We ran ωB97M-V/SMD//B3LYP-D4 on the third intermediate in the aqueous cleavage of the Si-O bond of SiF3-OSiH3 (a cluster model of SiO2) by OH⁻ (4 further explicit waters, etchant at 1 mol/L, associative path; at this point: adduct) and found that its Wiberg bond index of the Si–O bond to the leaving group is 0.47, its intrinsic atomic orbital partial charge on the central silicon atom is 1.91 e and its partial charge on the leaving oxygen from intrinsic atomic orbital analysis is -0.97 e. We ran ωB97M-V/SMD//B3LYP-D4 on the intermediate in the aqueous cleavage of the Si-O bond of Si(OH)2-O in the ring Si(OH)2O(SiH2O)2 (a cluster model of strained SiO2) by HF2⁻ with NH4⁺ (3 further explicit waters, etchant at 1 mol/L, its parts already together, associative path; at this point: adduct) and found that its Wiberg bond index of the Si–O bond to the leaving group is 0.67, its intrinsic atomic orbital partial charge on the central silicon atom is 1.89 e, its partial charge on the leaving oxygen from intrinsic atomic orbital analysis is -1.02 e and its Wiberg bond order of the new Si–F bond is 0.44.